Q: What does r²SCAN+rVV10 give for the cadmium manganese selenide Cd$_4$MnSe$_5$ (space group I-4)?
A: The volume is 28 Å³ per atom.

Task: estimate the r²SCAN+rVV10 result for Ba$_2$AsP$_5$ (space group Cm).
Answer: volume 25 Å³ per atom

Q: What does r²SCAN give for intermetallic NiBe$_9$ (space group R3m) (NM calculation)?
A: The volume is 8 Å³ per atom.

Task: estimate the r²SCAN+U result for Mg2MnWO6 (space group R3).
Answer: volume 11 Å³ per atom

Q: What does PBE give for the lithium beryllium fluoride LiBe$_3$F$_7$ (space group R3)?
A: The volume is 10 Å³ per atom.

Task: estimate the r²SCAN result for intermetallic SrLaMgAg (space group F-43m).
Answer: volume 31 Å³ per atom

Q: What does r²SCAN+rVV10 give for the cesium lutetium chloride Cs$_3$LuCl$_6$ (space group P2$_1$/c)?
A: The volume is 36 Å³ per atom.

Q: What does r²SCAN+U give for Ni$_2$(BO$_3$)(NO$_3$) (space group R32)?
A: The volume is 10 Å³ per atom.

Q: What does r²SCAN give for NaIr3B2 (space group P6/mmm)?
A: The volume is 13 Å³ per atom.

Q: What does r²SCAN give for the manganese vanadium oxide MnVO$_3$ (space group R-3)?
A: The volume is 10 Å³ per atom.

Task: estimate the PBE result for YIrSi (space group Pnma).
Answer: volume 18 Å³ per atom

Task: estimate the r²SCAN result for NiSiP$_2$ (space group P-4m2).
Answer: volume 17 Å³ per atom